Simulation summary

- CF₃Hf₄ [#221]: MS0 formation energy -0.89 eV per atom